First-principles data

amorphous InGaZnO4, interstitial H (charge 0; as H on metal; nearest metals Zn at 1.7 Å, Ga at 2.2 Å, Zn at 2.8 Å, Ga at 2.8 Å and Ga at 3.0 Å); hybrid DFT (HSE06) (remark: not checked against measurements; a learned potential made the glass); negative-U indicator E(q) − [E(q+1) + E(q−1)]/2, positive if this form is never stable, counting only the hydride at -1: 2.10 eV